Computed values

a Σ3(111) grain boundary in Mo with its roomy atom taken out / LDA (SIESTA, on a learned potential's structure, single-ζ) / specific resistance: 0.696 fΩ m²
a Σ5(310) grain boundary in Cu with its roomy atom taken out and S for its tight atom / LDA (CP2K, on a learned potential's structure) / specific resistance: 0.967 fΩ m²
Σ11(113) Cu grain boundary with O segregated to interstitial site 1 / r2SCAN (CP2K, on a learned potential's structure, mesh ang: 28, transmission mesh ang: 130) / specific resistance: 1.734 fΩ m²
S-decorated Σ19(116) Mo grain boundary (boundary model 2, interstitial site 3) / r2SCAN (CP2K, on a learned potential's structure, f shell: True, mesh ang: 28, transmission mesh ang: 130) / specific resistance: 1.098 fΩ m²
grain boundary on the (11-23) plane in Ru / LDA (CP2K, unrelaxed, basis: double-ζ polarised, grid ry: 600, mesh ang: 28, transmission mesh ang: 130) / specific resistance: 0.651 fΩ m²
Σ5 CSL boundary in Cu with a (210) boundary plane / LDA (SIESTA, on a learned potential's structure, basis: double-ζ polarised, transmission mesh ang: 130) / specific resistance: 0.145 fΩ m²
(20-21) ruthenium grain boundary containing an interstitial carbon impurity in cavity 1 / r2SCAN (CP2K, on a learned potential's structure, transmission mesh ang: 130) / specific resistance: 0.547 fΩ m²